Simulation summary

r2SCAN + one-dimensional multiphonon theory with HSE06 coupling predicts that a complex of calcium replacing gallium and a gallium vacancy (CaGa–VGa) in GaN (spin-polarized, total moment 1 μB at charge state +1 and 0 μB at charge state 0) (remark: the same atoms are lower as another defect; other routes probably dominate; such values missed their lab check badly, and real capture can be far faster) has a direct multiphonon capture cross-section at 300 K (electron capture at charge +1) of 1.2e-24 cm².
DD-r2SCAN + one-dimensional multiphonon theory with HSE06 coupling gives carbon replacing oxygen (CO) in α-Al2O3 (#167) (spin-polarized, total moment 0 μB at charge state +4 and 1 μB at charge state +3) (remark: it has rearranged away from the named sites; the same atoms are lower as another defect; an unsure charge correction; the repulsion is overstated; such values missed their lab check badly, and real capture can be far faster) a direct multiphonon capture cross-section at 300 K (hole capture at charge +3) of 1.5e-22 cm².
DD-r2SCAN + one-dimensional multiphonon theory with HSE06 coupling gives Si on C's site next to interstitial O in 4H-SiC (P63mc) (on the hexagonal site of C, net spin 1 μB at charge -1 and 0 μB at charge -2) (remark: one charge is never the lowest (negative U); such values missed their lab check badly, and real capture can be far faster) a direct multiphonon capture cross-section at 300 K (electron capture at charge -1) of 1.3e-16 cm².
HSE06 + one-dimensional multiphonon theory predicts that magnesium replacing titanium (MgTi) in rutile (TiO2) (spin-polarized, total moment 1 μB at charge state -1 and 0 μB at charge state -2) (remark: one charge is never the lowest (negative U); depends on the cell's size; other routes probably dominate; such values missed their lab check badly, and real capture can be far faster) has a direct multiphonon capture cross-section at 300 K (electron capture at charge -1) of 1.6e-23 cm², a direct multiphonon capture cross-section at 150 K (electron capture at charge -1) of 1.6e-24 cm², a direct multiphonon capture cross-section at 450 K (electron capture at charge -1) of 1.2e-22 cm², a direct multiphonon capture coefficient at 300 K (electron capture at charge -1) of 1.9e-16 cm³/s and an activation energy of the capture cross-section near 300 K (electron capture at charge -1) of 0.12 eV.
DD-r2SCAN + one-dimensional multiphonon theory with HSE06 coupling predicts that a complex of lithium replacing gallium and an oxygen vacancy (LiGa–VO) in beta-Ga2O3 (#12) (mean bond lengths 1.84 Å to the 4 O neighbours of the Ga site and 1.91 Å to the 3 Ga neighbours of the O site, net magnetization 1 μB at charge +1 and 0 μB at charge 0) (remark: the host also self-traps holes; from an extrapolated curve; such values missed their lab check badly, and real capture can be far faster) has a direct multiphonon capture cross-section at 300 K (hole capture at charge 0) of 3.1e-15 cm².
HISS + one-dimensional multiphonon theory with HSE06 coupling predicts that a complex of a carbon interstitial and a fluorine interstitial (C_i–F_i) in Si (spin-polarized, total moment 1 μB at charge state 0 and 0 μB at charge state -1) (remark: from an extrapolated curve; other routes probably dominate; such values missed their lab check badly, and real capture can be far faster) has a direct multiphonon capture cross-section at 300 K (hole capture at charge -1) of 4e-24 cm².
r2SCAN + one-dimensional multiphonon theory with HSE06 coupling predicts that Co on Ti's site in tetragonal SrTiO3 (I4/mcm) (net spin 4 μB at charge -1 and 3 μB at charge -2) (remark: the spin is unsure; a lower electronic state was found; a real capture probably passes through an excited state; depends on the cell's size; may include a distortion of the host itself; from an extrapolated curve; other routes probably dominate; such values missed their lab check badly, and real capture can be far faster) has a direct multiphonon capture cross-section at 300 K (hole capture at charge -2) of 9.1e-16 cm².
HISS + one-dimensional multiphonon theory with HSE06 coupling predicts that technetium replacing indium (TcIn) in cubic In2O3 (In sublattice position coordinated by 6 O atoms, mean separation 2.18 Å, total spin magnetization 2 μB (charge state +2), 3 μB (charge state +1), metastable state of the +2 defect) (remark: other routes probably dominate; depends on where the coupling is taken; such values missed their lab check badly, and real capture can be far faster) has a direct multiphonon capture cross-section at 300 K (electron capture at charge +2) of 2.3e-20 cm².
HSE06 + one-dimensional multiphonon theory predicts that technetium replacing zirconium (TcZr) in m-ZrO2 (spin-polarized, total moment 1 μB at charge state +2 and 2 μB at charge state +1) (remark: the host also self-traps holes; such values missed their lab check badly, and real capture can be far faster) has a direct multiphonon capture cross-section at 300 K (hole capture at charge +1) of 4.3e-18 cm², a direct multiphonon capture cross-section at 150 K (hole capture at charge +1) of 7.2e-19 cm², a direct multiphonon capture cross-section at 450 K (hole capture at charge +1) of 9.7e-18 cm², a direct multiphonon capture coefficient at 300 K (hole capture at charge +1) of 2.8e-11 cm³/s and an activation energy of the capture cross-section near 300 K (hole capture at charge +1) of 0.06 eV.
HSE06 + one-dimensional multiphonon theory gives a complex of barium replacing hafnium and tantalum replacing hafnium (BaHf–TaHf) in monoclinic HfO2 (total magnetic moment 1 μB for q = 0 and 0 μB for q = -1, metastable configuration at q = -1) (remark: one charge is never the lowest (negative U); the host also self-traps holes; from an extrapolated curve; near or past the s-wave limit, so it only shows fast capture; such values missed their lab check badly, and real capture can be far faster) a direct multiphonon capture cross-section at 300 K (hole capture at charge -1) of 2.4e-14 cm², a direct multiphonon capture cross-section at 150 K (hole capture at charge -1) of 4.5e-14 cm², a direct multiphonon capture cross-section at 450 K (hole capture at charge -1) of 1.6e-14 cm², a direct multiphonon capture coefficient at 300 K (hole capture at charge -1) of 1.6e-07 cm³/s and an activation energy of the capture cross-section near 300 K (hole capture at charge -1) of -0.02 eV.
HISS + one-dimensional multiphonon theory with HSE06 coupling predicts that a complex of an arsenic vacancy and a hydrogen interstitial (V_As–H_i) in GaAs (spin moment 0 μB at q = 0, 1 μB at q = -1, metastable structure at q = 0 and -1) (remark: one charge is never the lowest (negative U); such values missed their lab check badly, and real capture can be far faster) has a direct multiphonon capture cross-section at 300 K (electron capture at charge 0) of 1.7e-15 cm².